Simulation summary

## Si diffusion along the Σ7 (321)[-111] symmetric tilt grain boundary in fcc Rh
r2SCAN meta-GGA results
remark: this method missed its lab check
segregation energy referenced to the solute's lowest-energy site in bulk Rh (negative values favor segregation): -0.86 eV